When the (1 1 0) surface of Sr4ZnIn3 [P4/mmm] (d_slab = 8.3 Å) is calculated with r²SCAN (remark: doubtful), the N(E) within ~0.2 eV of E_F is 0.793 states/eV per atom.

When the (100) surface of B11 TiAu [P4/nmm] (6.6 Å film) is calculated with GGA-PBEsol, the N(E) within ~0.2 eV of E_F is 1.209 states/eV per atom.

We ran GGA-PBEsol on the (0 1 0) surface of IrIn3 [Pnma] (d_slab = 12.5 Å) and found that its N(E) within ~0.2 eV of E_F is 0.621 states/eV per atom.

When the (010) surface of Y6C2NTe3 [C2/m] (11.3 Å film) is calculated with LDA, the N(E) within ~0.2 eV of E_F is 0.395 states/eV per atom.

We ran HSEsol on the (10-11) surface of Ta6NbCo6 [R-3m] (d_slab = 8.4 Å) and found that its N(E) within ~0.2 eV of E_F is 0.753 states/eV per atom.

When the (1 1 0) surface of Fe4Co3Pd [I41/amd] (d_slab = 10.2 Å) is calculated with TM, the N(E) within ~0.2 eV of E_F is 0.733 states/eV per atom, the spin polarisation near the Fermi level is -63.87 % and the maximum atom-resolved spin moment is 3.020 μB.

When the (1 1 0) surface of TiRu5Si4 [P4/mmm] (d_slab = 4.2 Å) is calculated with r2SCAN+SOC, the N(E) within ~0.2 eV of E_F is 0.738 states/eV per atom.

We ran GGA-PBEsol on the (1 1 0) surface of ScAuAg [I4mm] (d_slab = 5.0 Å) and found that its N(E) within ~0.2 eV of E_F is 0.878 states/eV per atom.